First-principles data

When HfMoS2TeSe (Imm2) is calculated with DFT (LDA) (remark: doubtful: it includes the strain energy of another functional's geometry), the enthalpy of mixing ΔH_mix from the Imm2 end members Hf2S2TeSe and Mo2S2TeSe is 91.02 meV per atom.